Calculated properties

Formula & Space group & Functional & Electron density-of-states effective mass on the n side [m_e] & Computed offset of the lowest direct gap above the band gap [eV] \\
\hline
triclinic CuZn3InS5 & P1 & HSE06 with spin-orbit coupling & 0.24 & 0.00 \\
monoclinic LiInGe2O6 & C2/c & HSE06 with spin-orbit coupling & 0.36 & 0.22 \\